First-principles data

We ran HSE06-D3(BJ)//r2SCAN+rVV10 on the etch step (*O)SiF3 + HCl(g) → *OH + SiClF3(g) (HCl breaking the last Si-O back bond; once the site has reacted with 2 HF) on amorphous SiO2 surface bearing 1.4 free OH groups per square nanometer (Si site with initial Si-F bond lengths of 1.56, 1.57 and 1.58 Å and Si-O of 1.59 Å, cleavage of the 1.59 Å bond, 1.45 nm² surface cell) (remark: r2SCAN+rVV10 missed its lab check on barriers; one patch of a glass that a learned potential made; one site of one small amorphous model; the surface is metastable, as it has a lower form) and found that its activation barrier relative to the adsorbed reactants is 1.32 eV, its transition-state energy relative to the separated reactants is 0.93 eV, its reverse activation energy relative to the adsorbed products is 0.86 eV and its overall barrier height (greatest energy of any state above any preceding one, desorption steps included) is 1.32 eV.